Calculated properties

At the r2SCAN+SOC level, La2Pd3AuSb4 in C222, No. 21 shows a density of states within about 0.4 eV of the Fermi level of 0.362 states/eV per atom. At the OFR2 level, BaCaN4 in C2, No. 5 shows a density of states within about 0.4 eV of the Fermi level of 0.487 states/eV per atom. At the v2-sregTM level, a substitutional tin impurity at the aluminum site (Sn_{Al}) (site 2 of 5) in RuPt2Ni2Al5 in P4mm, No. 99 (20% Sn) shows a density of states within about 0.4 eV of the Fermi level of 0.398 states/eV per atom. At the DFT-LDA level, a substitutional sulfur impurity at the phosphorus site (S_{P}) in La8As3P3N in R-3m, No. 166 (1 in 6) shows a density of states within about 0.4 eV of the Fermi level of 0.553 states/eV per atom. At the BEEF-vdW level, a substitutional bismuth impurity at the antimony site (Bi_{Sb}) in Y8Sb3PTe4 in R-3m, No. 166 (1 in 6) shows a density of states within about 0.4 eV of the Fermi level of 0.416 states/eV per atom. According to r²SCAN, a neutral palladium vacancy defect (Vac_{Pd}) (site 1 of 3) in Pt3Pd5 in R-3m, No. 166 (32-atom cell) has a density of states within about 0.4 eV of the Fermi level of 1.506 states/eV per atom. According to GGA-PBEsol, Se substituting for O in Cu6ZnO8 in I4/mmm (1 in 16) has a density of states within about 0.4 eV of the Fermi level of 0.440 states/eV per atom. According to GGA-PBEsol, LaGd3Cd12 in P-6m2, No. 187 has a density of states within about 0.4 eV of the Fermi level of 0.992 states/eV per atom, a spin polarisation near the Fermi level of -43.30 %, a highest zone-centre vibration of the computed cell of 147.4 cm⁻¹, a largest spin moment on one atom of 7.098 μB and an energy of mixing from GdCd3 and LaCd3 in the P63/mmc structure of 5.275 meV/atom. According to GGA-PBEsol, a neutral boron vacancy defect (Vac_{B}) in Pt2Pd4B in Fddd, No. 70 (28-atom cell) has a density of states within about 0.4 eV of the Fermi level of 1.169 states/eV per atom. According to HSE, Ta4Nb2C5 in C2/m has a density of states within about 0.4 eV of the Fermi level of 0.288 states/eV per atom. At the SOGGA11 level, neutral indium on the vanadium site (In_{V}) in VNi5In in P4/mmm, No. 123 (28-atom cell) shows a density of states within about 0.4 eV of the Fermi level of 0.656 states/eV per atom. According to rMGGAC, a neutral Pd-on-La antisite (next to 12 Si) in La2PdSi3 in P6/mmm (24-atom cell) has a density of states within about 0.4 eV of the Fermi level of 0.414 states/eV per atom. At the WC level, Pd substituting for Ni in La4Pt3Ni in Pmm2 (1 in 4) shows a density of states within about 0.4 eV of the Fermi level of 0.749 states/eV per atom. At the optB86b-vdW level, a substitutional lanthanum impurity at the yttrium site (La_{Y}) in Ba2YPdO6 in Fm-3m, No. 225 (1 in 4) shows a density of states within about 0.4 eV of the Fermi level of 0.801 states/eV per atom. At the GGA-PBEsol level, neutral ruthenium on the niobium site (Ru_{Nb}) in Y3NbRu4 in P4/mmm, No. 123 (32-atom cell) shows a density of states within about 0.4 eV of the Fermi level of 0.716 states/eV per atom. According to GGA-PBEsol, a substitutional manganese impurity at the titanium site (Mn_{Ti}) in calcite-type TiBO3 in R-3c, No. 167 (1 in 8) has a density of states within about 0.4 eV of the Fermi level of 0.440 states/eV per atom, a spin polarisation near the Fermi level of 94.49 %, a net spin moment of the cell of 11 μB and a largest spin moment on one atom of 4.201 μB. According to MS2, Cr2PtRh5 in P4/mmm, No. 123 (far pair) has a density of states within about 0.4 eV of the Fermi level of 0.870 states/eV per atom, a spin polarisation near the Fermi level of 27.36 %, a net spin moment of the cell of 6.921 μB and a largest spin moment on one atom of 2.301 μB. At the SG4 level, neutral magnesium on the calcium site (Mg_{Ca}) in Ca4Mg in I4/m, No. 87 (25-atom cell) shows a density of states within about 0.4 eV of the Fermi level of 1.110 states/eV per atom. At the r2SCAN+SOC level, a neutral molybdenum vacancy defect (Vac_{Mo}) (site 2 of 2) in Ta4WMo3 in Pmmm, No. 47 (32-atom cell) shows a density of states within about 0.4 eV of the Fermi level of 0.807 states/eV per atom. According to r²SCAN, a neutral indium vacancy defect (Vac_{In}) in Pd3Au2In2 in R-3m, No. 166 (28-atom cell) has a density of states within about 0.4 eV of the Fermi level of 0.369 states/eV per atom. At the r2SCAN+SOC level, a neutral Mg-on-Al antisite in MgLa2Al in P4/mmm (32-atom cell) shows a density of states within about 0.4 eV of the Fermi level of 0.786 states/eV per atom. At the TM level, LaNi6Si4 in P-6m2, No. 187 shows a density of states within about 0.4 eV of the Fermi level of 0.581 states/eV per atom. At the HISS level, Sc4CNSe2 in P2/m shows a density of states within about 0.4 eV of the Fermi level of 0.233 states/eV per atom. At the GGA-PBEsol level, Zr2Ta4C5Si in Pm shows a density of states within about 0.4 eV of the Fermi level of 0.306 states/eV per atom.